{"compound": "O vacancy near the amorphous SiO2/β-Ga2O3(-201) interface", "system": "1.0 Å into β-Ga2O3 from interface 1, site bonded to 3 Ga", "method": "HSE", "remark": "one site in one model; a metastable level; this method missed its lab check", "ε(+2/+1) − E_VBM(β-Ga2O3) [eV]": 2.64, "transition level below conduction band of β-Ga2O3 (+2/+1) [eV]": 1.56, "(+2/+1) charge transition level above the VBM of amorphous SiO2 [eV]": 3.49, "separation between the amorphous SiO2 conduction-band edge and the +2/+1 trap level, E_C − E_t [eV]": 3.98, "ε(+1/0) − E_VBM(β-Ga2O3) [eV]": 2.27, "transition level below conduction band of β-Ga2O3 (+1/0) [eV]": 1.93}
{"compound": "TaCl5 adsorbed on Al-terminated Al3Ta(110) precovered with 4.3 I per nm²", "system": "1.4 nm² cell", "method": "RPBE//rev-vdW-DF2", "remark": "the same calculation in rev-vdW-DF2 missed its lab check on clean surfaces", "ΔE_ads (negative for stable adsorption) [eV]": 0.78}
{"compound": "monoclinic (P21/c) HfO2 with La on 6.25% of the cation sites and Ta on 6.25% of the cation sites", "system": "clamped to the polar phase's (001) plane at +2% biaxial strain, in its own lowest orientation, one quasi-random Hf28La2Ta2O64 cell", "method": "HSE06 on r²SCAN+rVV10 geometries", "remark": "not checked against measurements", "theoretical band gap (counting any defect levels) [eV]": 5.21}
{"compound": "Nd/Al co-doped BaTiO3 perovskite (3 Nd replacing Ba and 3 Al replacing Ti per 8 f.u.)", "system": "single-domain crystal at 0 K modeled by one zero-stress SQS, strain held fixed, space group P1, pseudocubic lattice constants a ≤ b ≤ c", "method": "DFT-LDA", "remark": "the same calculation in r2SCAN+rVV10 missed its lab check; the cell is polar, so this may be a frozen ferroelectric's response", "large-signal ε_r (E ∥ b, ±1 MV/cm)": 107, "change in b-axis polarization from 0 to 1 MV/cm, for the stiffer sign of the field [μC/cm²]": 9.32, "stored energy density U under an electric field of 1 MV/cm in the less polarizable sense along b [J/cm³]": 4.03, "P_ind along b at 1 MV/cm (softer field polarity) [μC/cm²]": 9.49, "b-axis energy storage density (ESD) at 1 MV/cm in the softer sense [J/cm³]": 4.25}
{"compound": "Si_Hf near the o-Hf0.5Zr0.5O2(100)/a-SiO2 interface", "system": "distance into orthorhombic Hf0.5Zr0.5O2 from interface 1: 6.3 Å, site with 7 O bonds", "method": "TASK", "remark": "one site in one model; a metastable level in HSE06; involves a charge at which the stack's own anions bond to each other; the same calculation in HSE06 missed its lab check", "defect charge transition energy (+2/+1) above the valence band edge of orthorhombic Hf0.5Zr0.5O2 [eV]": 0.25}
{"compound": "cubic TaC", "system": "diffusion of the N_{C}-Va_{C} complex, path: the lowest for long-range travel", "method": "r²SCAN", "remark": "a rival form or path lies close; not checked against measurements", "lowest principal value of the migration dipole tensor, P_saddle − ⟨P_ground⟩ with the ground state averaged over its orientations (positive when it dilates the lattice) [eV]": 4.8, "ΔP_2 (ΔP_1 ≤ ΔP_2 ≤ ΔP_3), principal values of the saddle-point elastic dipole minus the orientation-averaged ground-state dipole, positive = expansive [eV]": 10.5, "max. principal value of the migration dipole tensor, transition state minus orientational average of the ground state (> 0 for expansion) [eV]": 23.6}
{"compound": "sapphire (Al2O3)", "system": "C_{O}-Si_{Al} associate, charge +2, spin 1/2, about C1 symmetry, nucleus: O with 4 Al at 1.83 to 1.99 Å, 2.51 Å from the atom with the most spin", "method": "r²SCAN on HSE06 geometries", "remark": "in a test radical the isotropic part was over 25% off the all-electron value", "¹⁷O hyperfine coupling (A_xx + A_yy + A_zz)/3 [MHz]": -21.2, "uniaxial hyperfine constant b of the oxygen-17 nucleus (A∥ = a + 2b) [MHz]": -9.85}
{"compound": "amorphous Ga-Zn oxide (Ga:Zn = 1:5)", "system": "O atom (bonded to 1 Ga and 2 Zn; 2.79 Å from the defect) at an O vacancy (charge 0; the missing O was bonded to 2 Ga and 1 Zn; nearest metals Ga at 1.6 Å, Ga at 1.8 Å, Zn at 2.5 Å, Zn at 3.0 Å and Zn at 3.4 Å)", "method": "r²SCAN", "remark": "such values missed their lab check; a learned potential made the glass", "NQCC C_Q for ¹⁷O [MHz]": 4.94, "asymmetry parameter of the nuclear quadrupole interaction": 0.64}